First-principles data

monoclinic CoNb4Ru5 (1 1 0) surface (space group C2/m, monoclinic), 11.9 Å thick; optPBE-vdW; mean density of states in a window of roughly ±0.2 eV centred on EF: 0.832 states/eV per atom
K2HOBr (space group P21/m), (100) surface, 12.6 Å film; WC; CBM depth below vacuum: 1.09 eV
orthorhombic In6Ti5 (0 0 1) surface (space group Immm, orthorhombic), 19.8 Å thick; HSE; mean density of states in a window of roughly ±0.2 eV centred on EF: 0.504 states/eV per atom
rhombohedral ILi2O6Y (space group R-3, rhombohedral), Cl_I, 1 out of 4; DD-PBE0; calculated largest energy gap near the Fermi level: 4.749 eV; calculated energy separation between the highest filled and lowest empty states: 4.749 eV